DFT results

compound; case; theory; remark; log10 of the uptake rate on Cu(111) over that on SiOCH (150 °C); log10 of the uptake rate on Cu(111) over that on SiOCH (250 °C); log10 of the uptake rate on Cu(111) over that on SiOCH (350 °C)
Cu(111) (bare) versus SiOCH, represented by methylated amorphous SiO2 with 2.8 Si–CH3 and 1.4 OH per nm²; "initial uptake of RuO4 after the inhibitor aniline (100 Pa; a layer with a one-molecule gap in each cell wherever it stays), precursor partial pressure 10 Pa"; transition-state theory on optB88-vdW//r2SCAN+rVV10 (no better than guessing on published processes); "r2SCAN+rVV10 missed its lab check on sticking probabilities; first steps on ideal surfaces, not a film's selectivity; one patch of a glass that a learned potential made; the slab may have a lower form; this approach missed its lab check on selectivity; uptake on Cu(111) is rough; uptake on SiOCH is rough"; 12.0; 10.5; 9.5